Simulation summary

HISS run on V_O–2H complex near the Al2O3/Ga-terminated GaAs(001) interface, 0.1 Å into the amorphous Al2O3 from interface 1, the upper cation-terminated (001) face of GaAs against Al2O3 (remark: one site in one model; one charge is only metastable; the same calculation in HSE06 missed its lab check) finished: Et − Ev (0/-1), GaAs = 2.25 eV
HSE06 run on H interstitial near the HfO2/GaAs(110) interface, 5.4 Å into the amorphous HfO2 from interface 1, the upper (110) face of GaAs against HfO2, bonded to 1 O at charge +1, bonded to 2 Hf at charge -1 (remark: one site in one model; this method missed its lab check) finished: Et − Ev (+1/-1), GaAs = 0.14 eV, E_CBM(GaAs) − ε(+1/-1) = 1.11 eV, defect level (+1/-1) above EV of a-HfO2 = 3.55 eV, (+1/-1) charge transition level below the CBM of amorphous HfO2 = 2.01 eV
HISS run on near-interface V_P, fully strained (pseudomorphic) In0.5Ga0.5P on GaAs(001), depth in In0.5Ga0.5P = 3.5 Å relative to interface 1, first-shell neighbours 2×Ga, 2×In (remark: one site in one model; the same calculation in HSE06 missed its lab check) finished: Et − Ev (+1/0), GaAs = 1.05 eV, Et − Ev (0/-1), GaAs = 1.21 eV